Ge$_4$SeTe$_3$ (Pm, monoclinic), +1.6% [100] uniaxial strain, lateral dimensions fixed; GW (G₀W₀@HSE06); theoretical lowest direct bandgap: 0.520 eV
Ti$_8$CdCu$_3$ (C2/m, monoclinic), uniaxial strain ε = -1.2% along [001]; r2SCAN meta-GGA; volume: 16.0 Å3/atom
In$_7$Pb$_5$ (Pmm2, orthorhombic), +1.5% (001) biaxial strain; HISS; volume: 28.7 Å3/atom
LaPtPdAl$_2$ (P4/nmm, tetragonal); PBEsol+DMFT; theoretical E$_g$: 0.00 eV
Ta$_5$WCo$_4$ (P4/mmm, tetragonal), at 3 gigapascals; GGA-PBEsol; volume: 14.2 Å3/atom
K$_2$MgI$_4$ (Cmmm, orthorhombic); PET-OMAD-S+D3(BJ) (machine-learned potential) (remark: without LO-TO splitting); highest optical phonon frequency at Γ: 220 cm⁻¹
Fe$_2$CrCSn (P4/mmm, tetragonal); PBEsol+DMFT; largest screened d-shell local moment in the paramagnetic phase: 1.215 μB; largest instantaneous d-shell magnetic moment: 2.275 μB; quasiparticle mass enhancement: 3.090
anticotunnite dimagnesium germanide; GGA-PBEsol; volume: 19.9 Å3/atom
FePt2Ni (I4/mmm); PET-OMat-S (machine-learned potential); volume: 13.2 Å3/atom
Na3Zn (Fm-3m); GGA-PBEsol (remark: without LO-TO splitting); highest optical phonon frequency at Γ: 146 cm⁻¹
MgCdHgTe$_3$ (C222$_1$, orthorhombic); r2SCAN meta-GGA; bulk modulus: 39 GPa
Hf$_3$Ti$_2$Se$_7$Te$_3$ (P3m1, trigonal), constrained to the Hf$_3$Zr$_2$Se$_7$Te$_3$ lattice; r2SCAN+D3(BJ); D(E) averaged from about 0.4 eV below to about 0.4 eV above E$_F$: 0.321 states/eV per atom
Zr2NbWN4 (C2/m); r2SCAN meta-GGA; D(E) averaged from about 0.2 eV below to about 0.2 eV above E$_F$: 0.311 states/eV per atom
germanium(IV) selenide (Pa-3, cubic); r2SCAN+rVV10; D(E) averaged from about 0.4 eV below to about 0.4 eV above E$_F$: 0.334 states/eV per atom; VRH shear modulus G: 8.82 GPa; Hill Young's modulus E$_H$: 24.95 GPa; total energy with respect to the P41212 structure: 190.1 meV per atom; Voigt-Reuss-Hill Poisson ratio ν$_{VRH}$: 0.414; polycrystalline longitudinal sound velocity: 3.420 km/s; vs experiment: GeSe2 (amorphous): shear modulus = 11 GPa, Young's modulus = 27.5 GPa
TiIn$_3$C$_3$ (P6$_3$/mmc, hexagonal), constrained to the ScIn$_3$C$_3$ lattice; HSE06 hybrid DFT; highest spin moment of any atom: 0.805 μB
Mo3Pt5 (Pmm2); optB88-vdW; D(E) averaged from about 0.2 eV below to about 0.2 eV above E$_F$: 0.890 states/eV per atom
Ti$_5$TaRu$_6$ (Cmmm, orthorhombic), -3% (100) biaxial strain; GGA-PBEsol; volume: 13.8 Å3/atom
In$_3$TiSn$_2$O$_6$ (C2/m, monoclinic); GGA-PBEsol; ΔH$_f$: -1.41 eV atom⁻¹
Os$_3$Pd$_4$ (C2/m, monoclinic), constrained to the Fe$_3$Pd$_4$ lattice; r2SCAN meta-GGA; bulk modulus: 321 GPa
PbBeZn$_2$S$_4$ (P3m1, trigonal), constrained to the PbBeZn$_2$Se$_4$ lattice; GGA-PBEsol (remark: doubtful: the gap is so narrow that the bands may be inverted); CBM effective mass: 1.04 mₑ
lithium gallium disulfide (I-42d, tetragonal); PET-MAD-S 1.6+D3(BJ) (machine-learned potential); wavenumber of the lowest-lying optical phonon at the Brillouin zone centre (negative if imaginary): 119.3 cm⁻¹
ScNb$_3$C$_2$P$_2$ (P3m1, trigonal), uniaxial strain ε = +0.5% along [1-100]; r2SCAN meta-GGA; lattice constant a: 3.315 Å; c: 11.81 Å; crystal density: 6.067 g cm⁻³; mean nearest-neighbour distance: 2.326 Å; shortest Nb–X distance (X in the first shell): 2.231 Å; distance from niobium to the furthest atom in its first coordination sphere: 2.261 Å
Co$_2$Ni$_3$Al$_3$ (Amm2, orthorhombic); GGA-PBEsol; volume: 11.2 Å3/atom
TaMo$_2$C$_2$ (R-3m, rhombohedral); SevenNet-l3i5 (machine-learned potential); bulk modulus: 288 GPa